First-principles data

Ru6GaGe [P-6m2]; r2SCAN meta-GGA; ρ: 11.33 g cm⁻³; mean nearest-neighbour (NN) spacing: 2.639 Å; a-axis length: 5.439 Å; c: 4.283 Å; average distance from Ge to its 12 nearest neighbors: 2.682 Å; average distance from Ga to its 12 nearest neighbors: 2.677 Å
Hf3V [Fm-3m]; r2SCAN meta-GGA (remark: doubtful: the run may have ended in a false, metastable or unconverged electronic or spin state); ρ: 12.36 g cm⁻³; mean nearest-neighbour (NN) spacing: 2.947 Å; a-axis length: 6.806 Å; average distance from V to its 8 nearest neighbors: 2.947 Å; average distance from Hf to its 8 nearest neighbors: 2.947 Å
LaLu3Te2SeS [Pm]; r2SCAN meta-GGA; ρ: 8.355 g cm⁻³; mean nearest-neighbour (NN) spacing: 2.788 Å; a-axis length: 7.237 Å; b: 4.072 Å; c: 7.329 Å; cell angle beta (conventional cell): 108.6 degrees
TiNb3Co4Si4 [Pm]; r2SCAN meta-GGA; ρ: 6.276 g cm⁻³; mean nearest-neighbour (NN) spacing: 2.389 Å; a-axis length: 6.664 Å; b: 3.835 Å; c: 7.331 Å; cell angle beta (conventional cell): 107.7 degrees
Rb2AlGaSe3S [P1]; r2SCAN meta-GGA; ρ: 3.557 g cm⁻³; mean nearest-neighbour (NN) spacing: 2.631 Å; a-axis length: 6.008 Å; b: 7.085 Å; c: 7.110 Å; average distance from Al to its 4 nearest neighbors: 2.360 Å
Li4AlGa3Se8 [I-4m2]; HSE06 hybrid DFT; ρ: 4.033 g cm⁻³; mean nearest-neighbour (NN) spacing: 2.444 Å; a-axis length: 7.812 Å; c: 12.09 Å; average distance from Ga to its 4 nearest neighbors: 2.430 Å; average distance from Al to its 4 nearest neighbors: 2.408 Å
Rh3Ga2S2 [R-3m]; r2SCAN meta-GGA; ρ: 7.622 g cm⁻³; mean nearest-neighbour (NN) spacing: 2.374 Å; a-axis length: 5.513 Å; c: 12.72 Å; average distance from Ga to its 6 nearest neighbors: 2.681 Å
InGaAlTe4 [I-4]; DFT (PBEsol); ρ: 5.306 g cm⁻³; mean nearest-neighbour (NN) spacing: 2.682 Å; a-axis length: 6.753 Å; c: 9.909 Å; average distance from In to its 4 nearest neighbors: 2.977 Å; average distance from Ga to its 4 nearest neighbors: 2.643 Å